1. TaW3 (R-3m): SOGGA electronic DOS in a window of about ±0.4 eV centered on the Fermi energy 0.390 states/eV per atom
2. ε-InAu3, under an applied pressure of 9 GPa: HSE06 frequency of the lowest Γ-point optical mode (negative values denote imaginary frequencies) 51.02 cm⁻¹